Within DFT (r2SCAN), Pt<sub>3</sub>Ho (#221) is found to have a heat of formation of -1.14 eV atom⁻¹. In experiments on InSe (hexagonal layered), the smallest direct gap is 1.4 eV. In experiments on InSe (phase not stated), the band gap is 1.26 eV (bulk). InSe (I4/mmm) was studied in hybrid DFT (HSE06), where its calculated smallest direct band-gap energy E<sub>g</sub>,dir equals 1.40 eV and its calculated band gap including spin-orbit coupling equals 0.08 eV.